formula  space group  system  method  remark  result
Mg3S2Se  Immm, No. 71  -  DFT (r2SCAN)  without LO-TO splitting  ω_max(Γ) 281 cm-1
HfZr2Se3Te3  Cm, No. 8  -  rVV10  -  incompressibility 29 GPa
Ta2IrAl3  P6_3/mmc, No. 194  -  HSEsol+SOC  -  calculated bandgap energy 0.00 eV
RbCsMgBrCl3  I4mm, No. 107  +3% biaxial strain in the (001) plane  PET-OMAD-S (machine-learned potential)  -  energy relative to the unstrained structure 7.042 meV/atom; mean in-plane stress σ_∥ (positive = tensile) 1.145 GPa
Li7O2Cl3  I4/mmm, No. 139  at 6 GPa  AM05  -  mean high-frequency relative permittivity 3.222; directionally averaged long-wavelength refractive index 1.795; extraordinary minus ordinary refractive index -0.004
Pb2Sn2TeSSe2  Pm, No. 6  -  PET-OMAD-S (machine-learned potential)  -  aggregate shear-wave velocity V_S 1.592 km/s; Debye temperature Θ_D from the average sound velocity 173.6 K
AgGa3As2Te2  P-4m2, No. 115  -  DFT (PBEsol)  -  formation energy from the elements -0.24 eV/atom
ScZrRuZn  F-43m, No. 216  -  MACE-MPA-0 (machine-learned potential)  -  cell volume per atom 17.7 Å^3/atom